orthorhombic YSi(001)/cubic SrMg(100), coincidence cell 4
functional: r²SCAN+rVV10
work per unit area to separate the interface into two free surfaces: 1.55 J m-2
smallest cross-interface atomic separation: 2.61 Å
contact potential across the interface: -0.188 eV

hexagonal Cr2AlC(0001)/cubic Nb3Au(111)
functional: r²SCAN+rVV10
work per unit area to separate the interface into two free surfaces: 4.74 J m-2
smallest cross-interface atomic separation: 2.52 Å
contact potential across the interface: 0.778 eV

cubic Cs(111)/hexagonal SrAgP(0001)
functional: r²SCAN+rVV10
remark: this method failed a lab check: work of separation
work per unit area to separate the interface into two free surfaces: 0.746 J m-2

I4/mcm V5Si3(110) on P63/mmc Ti(10-11)
functional: r²SCAN+rVV10
work per unit area to separate the interface into two free surfaces: 4.63 J m-2
smallest cross-interface atomic separation: 2.43 Å
contact potential across the interface: 0.732 eV

hexagonal WS2(0001)/tetragonal NiF2(101)
functional: r²SCAN+rVV10
work per unit area to separate the interface into two free surfaces: 0.374 J m-2
smallest cross-interface atomic separation: 2.92 Å
interface dipole Δ: -0.365 eV

Pnma SrHfO3(001) on Fm-3m RbBr(110)
functional: r²SCAN+rVV10
work per unit area to separate the interface into two free surfaces: 0.639 J m-2
smallest cross-interface atomic separation: 2.63 Å
interface dipole Δ: 1.62 eV

orthorhombic BaGeO3(001)/hexagonal Si3N4(11-20)
functional: r²SCAN+rVV10
work per unit area to separate the interface into two free surfaces: 2.09 J m-2
smallest cross-interface atomic separation: 1.66 Å
interface dipole Δ: -2.71 eV

hexagonal TiSe(10-10)/cubic Cu(111), coincidence cell 2
functional: r²SCAN+rVV10
work per unit area to separate the interface into two free surfaces: 1.48 J m-2
smallest cross-interface atomic separation: 2.30 Å
contact potential across the interface: -0.977 eV

cubic NbC(100)/monoclinic Ca3WO6(10-1)
functional: r²SCAN+rVV10
remark: this method failed a lab check: work of separation
work per unit area to separate the interface into two free surfaces: 1.70 J m-2

cubic Cu3TaSe4(110)/cubic Ge(110)
functional: r²SCAN+rVV10
work per unit area to separate the interface into two free surfaces: 0.890 J m-2
smallest cross-interface atomic separation: 2.34 Å
interface dipole Δ: -0.741 eV

monoclinic BaTi2O5(10-1)/cubic GaAs(110)
functional: r²SCAN+rVV10
work per unit area to separate the interface into two free surfaces: 0.970 J m-2
smallest cross-interface atomic separation: 1.94 Å
interface dipole Δ: -0.588 eV

cubic Ca(100)/tetragonal Ba2SnO4(001)
functional: r²SCAN+rVV10
remark: this method failed a lab check: work of separation
work per unit area to separate the interface into two free surfaces: 0.630 J m-2